Simulation summary

Formula; Functional; Remark; Spacing [Å]
single-layer SnS on a TiN(110) electrode; r²SCAN+rVV10; the sheet didn't stay whole; 1.991
K(110)/γ-LiAlO2-structured LiAlO₂(100); r²SCAN+rVV10; -; 2.01